DFT results

According to PET-OMat-S (machine-learned potential), a neutral vacant Zn site (Va_Zn) (site 2 of 2) in ordered Cd0.5Zn0.5S (space group P3m1, #156) (32-atom supercell, referenced to the pure elements) has a formation energy of 3.83 eV.
At the PBE level, the (001) surface of B20 MnSi (space group P213) (4.5 Å film) shows a work function of 4.39 eV.
According to r2SCAN, a 2D sheet of ordered Al0.125Ga0.875Te0.25Se0.25S0.5 (remark: doubtful) has an IP of 5.64 eV.
At the EAM (force field) level, AlCu(110) surface (space group P4/mmm, #123) (7.9 Å thick layer) shows an E_surf of 1.26 J m⁻².
According to HSE06@PBE, CsCl-type AuCs(110) surface (12.4 Å thick layer) has an IP of 3.89 eV. Experiment gives AuCs (Pm-3m) an ionisation energy of 4 eV (photoemission threshold).
According to PBE, Ir-site Ni (Ni_Ir) in Al2Ir (space group P4/mmm, #123) (sublattice concentration 1/8) has a density of states within about 0.4 eV of the Fermi energy of 0.349 states/eV per atom.
According to PET-OMAD-S (machine-learned potential), Hg2S2SeZn (space group P1, #1) has an atomic volume of 24.1 A^3/atom.
At the rev-vdW-DF2 level, Hf2ZrTiS2Se6 (space group Cm) shows an atomic volume of 23.5 A^3/atom.
According to revPBE, Pb4SeSnTe4(100) surface (space group Imm2, #44) (9.1 Å thick layer) has a conduction band minimum below the vacuum level of 3.47 eV.
According to r2SCAN, a neutral vacant In site (Va_In) (site 1 of 2) in AlGa3In2Sb6 (space group P3m1, #156) (36 atoms per supercell) (remark: doubtful: the moment doesn't fit the electron count, so bands are partly filled on this k-mesh) has a net spin magnetic moment per cell of 0.778 μ_B and a maximum site-projected spin moment of 0.107 μ_B.
According to PBE, LuRbSe2(11-20) surface (space group R-3m, #166) (4.2 Å thick layer) has a conduction band minimum below the vacuum level of 2.54 eV.
At the LDA level, the (110) surface of chalcopyrite AgInSe2 (space group I-42d) (8.6 Å film) shows a conduction band minimum below the vacuum level of 4.68 eV.
At the HSE06@PBE level, a sheet of BiSbSe3 (space group R3m) (2 layers) shows a calculated band-gap energy of 0.65 eV.
According to HSE06, a 2D sheet of ordered ZrTe0.75S0.25Se (remark: doubtful: the step to a band edge, which was taken from another method's bands, may not hold here) has a conduction band minimum below the vacuum level of 4.92 eV.
At the PET-OMat-S (machine-learned potential) level, Bi3Pt2Sb(0001) surface (space group R-3, #148) (7.9 Å thick layer) shows an E_surf of 0.36 J m⁻².
At the r2SCAN+rVV10 level, the (100) surface of Li3PS4 (space group I-42m) (5.5 Å film) shows an E_surf of 0.60 J m⁻².
At the r2SCAN level, a 2D sheet of IIn (space group Cmcm, #63) (layer count 2) shows a conduction band minimum below the vacuum level of 2.95 eV.
According to r2SCAN, WC-type NNb(11-20) surface (7.3 Å thick layer) has an E_surf of 3.18 J m⁻².
According to MACE-MPA-0+D3(BJ) (machine-learned potential), Be substituting for Ga (site 3 of 3) in InGa3As2Sb2 (space group P3m1) (under +1.6% of biaxial strain in the (0001) plane, 1 in 12) has an energy of substitution of 0.98 eV.
At the LDA level, 4H-CSi shows a calculated min. direct gap of 3.382 eV. Measurements on CSi (3C, F-43m) find a smallest direct gap of 6.0 eV (298 K).
At the PBEsol level, neutral antisite W on the Si sublattice (W_Si) (next to 2 Nb, 5 Si and 3 W) in NbSi4W (space group C2/m, #12) (36-atom supercell, referenced to the pure elements) (remark: doubtful: it includes the strain energy of another functional's geometry) shows a formation energy of 2.75 eV.
According to r2SCAN, the (10-10) surface of wurtzite HgTe (space group P63mc) (15.9 Å film) has an IP of 5.07 eV. In experiments on HgTe (F-43m), the ionisation energy is 5.5 eV (photoelectric threshold).
At the optB86b-vdW level, a neutral vacant N site (Va_N) in CN2Ta3 (space group R32, #155) (24 atoms per supercell) shows a density of states within about 0.4 eV of the Fermi energy of 0.422 states/eV per atom.
According to PBE0@PBE, MgO3Sn2(010) surface (space group P2_1/m, #11) (4.0 Å thick layer) has an IP of 5.97 eV.